Simulation summary

HSE06+D3(BJ) run on BaS2O6 (R3) finished: C13 = -1.85 GPa, C33 = 11.65 GPa, C44 = 3.74 GPa, ν_VRH = 0.291
GGA-PBEsol run on InBiS2 (R3m) finished: C13 = 22.67 GPa, C33 = 49.55 GPa, C44 = 12.90 GPa, ν_VRH = 0.311, longitudinal wave velocity of the polycrystalline aggregate = 2.952 km/s, transverse sound velocity vt of the polycrystalline aggregate = 1.546 km/s
GGA-PBEsol run on BiYO2S (P3m1) finished: C13 = 85.22 GPa, C33 = 183.6 GPa, C44 = 68.60 GPa, ν_VRH = 0.300, longitudinal wave velocity of the polycrystalline aggregate = 5.181 km/s, transverse sound velocity vt of the polycrystalline aggregate = 2.767 km/s
GGA-PBEsol run on Rb2AuCl (R-3m) finished: C13 = 11.41 GPa, C33 = 20.50 GPa, C44 = 10.92 GPa, ν_VRH = 0.296, longitudinal wave velocity of the polycrystalline aggregate = 2.241 km/s, transverse sound velocity vt of the polycrystalline aggregate = 1.206 km/s